Calculations on ordered Hg$_{0.25}$Mg$_{0.75}$Te (space group Amm2, no. 38) (+2% uniaxial strain along [001], other dimensions held) with DFT-PBEsol (remark: without LO-TO splitting) yield a highest Γ-point phonon frequency of 271 1/cm.

With PET-OMAD-S (machine-learned potential), we obtain for C2 La1 N1 Y2 (space group P$\bar{3}$m1, no. 164) (+2% biaxial strain in the (0001) plane, other dimensions held) an energy difference ΔE with respect to the unstrained lattice of 11.88 meV per atom and an average in-plane stress (σ$_{xx}$ + σ$_{yy}$)/2 (tensile > 0) of 5.480 GPa.

Calculations on Tl3In5S4 (space group P3m1) with DFT (LDA) yield a mean density of states in a window of roughly ±0.4 eV centred on E$_{F}$ of 0.232 states/eV per atom.

With DFT-PBEsol, we obtain for Ga1 V1 (space group Cmcm, no. 63) a min. optical phonon freq. at Γ (imag. as negative) of 39.58 1/cm.